Calculated properties

According to HSE06, a Co-for-Pt substitution (Co(Pt)) (10-fold site) in MoPt2Si3 (Pmc2_1, No. 26) (1 in 8) has an energy of substitution of 1.18 eV.
According to HSE06, PuNiC2 (Amm2) has a net magnetic moment μ of 1.33 Bohr magnetons per atom.
At the PBEsol level, SrPt2In3 (Cmcm, No. 63) shows a wavenumber of the lowest-lying optical phonon at the Brillouin zone centre (negative if imaginary) of 39.91 1/cm.
At the PBEsol level, a Br-for-S substitution (Br(S)) (site 1 of 2) in Hf3ZrS2Se6 (P3m1, No. 156) (1 in 8) (remark: doubtful: it includes the strain energy of another functional's geometry) shows an energy of substitution of 0.27 eV.
According to PBEsol, a (100) thin film of Y2AuSi2 (about 10 Å thick (on the ordered crystal's own axes), with La for the outermost Y) has an average nearest-neighbor distance of 2.670 Å, a geometric thickness (center to center of the outermost atoms) of 9.324 Å and a substituent–host nearest-neighbor distance in the film of 3.038 Å.
At the r2SCAN+SOC level, the LaIr2In2 (1 0 0) surface (I4/mmm, No. 139) (6.4 Å film) shows a theoretical band-gap energy of 0.00 eV.
At the SCAN+rVV10 level, the SrPdTe (1 1 0) surface (I4_1md, No. 109) (4.7 Å film) shows an ionization energy of 3.88 eV.
At the HSE06 level, SrNi2Zn3 (P6/mmm, No. 191) shows a K0 of 78 GPa.
According to PET-OMat-S (machine-learned potential), Pb5STe4 (C2/m) has an average volume per atom of 33.7 Å³ per atom.
At the optPBE-vdW level, HfTi3Pt6 (Amm2, No. 38) shows a theoretical band-gap energy of 0.00 eV.
According to HSEsol, P substituting for N (next to 6 Ti) in Ti4NbCN4 (R-3m) (8.33% P) has an average DOS within approximately ±0.4 eV of the Fermi level of 0.297 states/eV per atom.
At the MACE-MPA-0 (machine-learned potential) level, Lu3InS2O4 (P1, No. 1) (remark: doubtful: the cell and its end members may not have kept one structure) shows an excess enthalpy over a mechanical mixture of R-3 Lu3InO6 and R-3 Lu3InS6 of 120.8 meV atom⁻¹.
At the PBEsol level, GaBi2 (I4/mmm, No. 139) shows a wavenumber of the lowest-lying optical phonon at the Brillouin zone centre (negative if imaginary) of 44.41 1/cm.
At the r2SCAN+SOC level, V4AuC3 (P6_3/mmc, No. 194) (remark: doubtful: it includes the strain energy of another functional's geometry) shows a ΔHf of -0.56 eV per atom.
According to HSE06, InAl3As2Sb2 (Cmm2, No. 35) (remark: doubtful: it includes the strain energy of another functional's geometry) has a ΔHf of -0.38 eV per atom.
According to HISS, an atomically thin sheet of Sn3Se3S (P2_1/m, No. 11) (2 layers) has a theoretical direct band gap of 0.808 eV.